- saddle point for the gas-phase RhClI2 + HI → RhI3 + HCl protonolysis reaction, singlet path: ωB97X-D3(BJ) H···Cl separation in the nascent bond 1.98 Å, Mayer bond order between the bond-forming H and Cl atoms 0.18
- pre-reactive complex for the protonolysis reaction NbCl5 + CH3SH → Nb(CH3S)Cl4 + HCl in the gas phase, singlet: ωB97X-D3(BJ) r_H–Cl (bond formed during the reaction) 2.89 Å, Mayer bond order (MBO) of the H–Cl bond created during the reaction 0.00